Computed values

Compound & Symmetry & Case & Functional & Result \\
\hline
rhombohedral Li$_{2}$GeTeO$_{6}$ & R3 & ε$_{biax}$ = -1% in the (0001) plane & PBE+D3(BJ) & harmonic average of the effective mass of holes over crystal directions 1.941 m_0 \\
orthorhombic TiZrPb$_{2}$O$_{6}$ & Pmm2 & ε$_{biax}$ = -0.75% in the (100) plane & PBE & distance from Pb to its farthest first-shell neighbor 2.631 Å; (100) out-of-plane strain 0.589 % \\